Computed values

formula  symmetry  method  formation energy [eV atom⁻¹]
InSb5  P-3m1  r²SCAN+rVV10  0.02
Br₂Se₂Sn₃  P2₁/m, monoclinic  DFT-r2SCAN  -0.59